* TaI3Br [No. 12]: r²SCAN+rVV10 magnetic moment 0.00 μB per atom
* Ti5FeSb2 [No. 140]: DFT (r2SCAN) (remark: the magnetic order is undecided) magnetic moment 0.31 μB per atom
* Ba6Mn2PdTe3O18 [No. 164]: r²SCAN+U magnetic moment 0.00 μB per atom
* PtAuF6 [No. 12]: DFT (r2SCAN) (remark: the magnetic order is undecided) magnetic moment 0.00 μB per atom